Calculated properties

[r2SCAN] orthorhombic AuSnV₆ (Amm2, no. 38): incompressibility = 138 GPa
[r2SCAN] tetragonal Hf₂RuZn (P4/mmm, no. 123): incompressibility = 160 GPa
[r2SCAN] monoclinic Mn₃Si₂Y (C2/m, no. 12): incompressibility = 79 GPa
[r2SCAN] monoclinic O₅Sr₂W (C2/c, no. 15): incompressibility = 96 GPa
[r2SCAN] NaFeNbSe3 (P21/m): incompressibility = 43 GPa
[r2SCAN] rhombohedral Al₂CuYb (R-3m, no. 166): incompressibility = 84 GPa
[r2SCAN] orthorhombic CuO₃Ta (Pnma, no. 62): incompressibility = 197 GPa
[r2SCAN] Rh5IrPt2 (I4/mmm): incompressibility = 290 GPa